First-principles data

We ran PBE0 on orthorhombic Cs2WO2Cl4 (Imm2, orthorhombic) and found that its net magnetization is 0.0 μ_B/atom. We ran a photodiode's simulation (drift-diffusion, with HSE06's gap and AMSET on r2SCAN's bands) on monoclinic SiAs (C2/m) and found that its photodiode 3 dB bandwidth is 31.36 GHz, its bandwidth × quantum efficiency is 14.15 GHz and its quantum efficiency η at λ = 580 nm is 45 %. We ran DFT (r2SCAN) on hexagonal SrB2O4 (P63/mcm, hexagonal) and found that its ion-clamped dielectric constant is 2.18. When Sr2CuTeO6 (I4/m) (temperature: 300) is calculated with r2SCAN+U (remark: without scattering by spins), the largest eigenvalue of κ_lat (r2SCAN+U, phonon BTE, T = 300 K) is 3.05 W/(m·K), the directionally averaged isotopically pure lattice thermal conductivity κ_lat at room temperature from the Boltzmann transport equation with r²SCAN+U is 2.86 W/(m·K), the BTE-calculated LTC along the a axis at room temperature using r2SCAN+U is 3.05 W/(m·K), the lattice thermal conductivity along the b axis at room temperature (BTE, r2SCAN+U) is 3.05 W/(m·K) and the κph ∥ c (300 K, BTE, r2SCAN with Hubbard U) is 2.43 W/(m·K).